First-principles data

Al2B3P4As in R3m, biaxial ε_∥ = -2%, (0001) plane by SevenNet-l3i5 (machine-learned potential) => energy relative to the unstrained cell 7.399 meV/atom, mean in-plane stress, positive in tension -4.064 GPa
rock-salt CaO in Fm-3m, -2.4% uniaxial strain along [110] by rigid-ion Morse (force field) => energy relative to the unstrained cell 3.508 meV/atom, uniaxial stress, positive in tension -3.436 GPa
Ba2La2Cu2Se3S3 in Pm, biaxial ε_∥ = +4.5%, (001) plane by DFT-r2SCAN => energy relative to the unstrained cell 30.30 meV/atom, mean in-plane stress, positive in tension 3.516 GPa
Ti4RuAu in P4/mmm, ε_[001] = +3.6%, uniaxial by DFT-PBEsol (remark: doubtful) => energy relative to the unstrained cell 6.637 meV/atom
Fe9CoPt2 in C2/m, (001) biaxial strain, ε_∥ = +4.5%, ε_⊥ = 0 by EAM (force field) => energy relative to the unstrained cell 63.00 meV/atom, mean in-plane stress, positive in tension 16.92 GPa
Fe2IrRh3Pt3 in Cm, +1% biaxial strain in the (010) plane by SevenNet-l3i5 (machine-learned potential) (remark: not the ground state) => energy relative to the unstrained cell 1.595 meV/atom, mean in-plane stress, positive in tension 1.814 GPa
2H-YCuO2, biaxial ε_∥ = -2.4%, (10-10) plane by PET-OMAD-S+D3(BJ) (machine-learned potential) => energy relative to the unstrained cell 14.99 meV/atom, mean in-plane stress, positive in tension -6.839 GPa
SiGe7 in P-4m2, -1.5% uniaxial strain along [001] by MACE-MPA-0 (machine-learned potential) => energy relative to the unstrained cell 1.297 meV/atom, uniaxial stress, positive in tension -1.191 GPa
Ni3Pd3InSn in Pm, +1% biaxial strain in the (010) plane by MACE-MPA-0 (machine-learned potential) => energy relative to the unstrained cell 1.867 meV/atom, mean in-plane stress, positive in tension 1.957 GPa
C40 chromium disilicide, ε_[0001] = +1%, uniaxial by SevenNet-l3i5 (machine-learned potential) => energy relative to the unstrained cell 0.882 meV/atom, uniaxial stress, positive in tension 2.351 GPa
Hg3BiI3 in Pm, ε_[010] = -3%, uniaxial by WC => energy relative to the unstrained cell 2.008 meV/atom, uniaxial stress, positive in tension -0.538 GPa
CuCdGe2As4 in I-4, biaxial ε_∥ = -2.4%, (001) plane by DFT-r2SCAN => energy relative to the unstrained cell 6.368 meV/atom, mean in-plane stress, positive in tension -1.940 GPa